Computed values

compound & theory & central-atom-to-ligand Si-I distance [Å] & central-atom-to-ligand Si-N distance [Å] & intrinsic atomic orbital charge on the central Si [e] & QTAIM atomic charge q(Si) at the central atom [e] \\
\hline
gaseous SiI(NMe2)3 & PBE0-D3(BJ) & 2.524 & 1.702 & 1.29 & 2.97 \\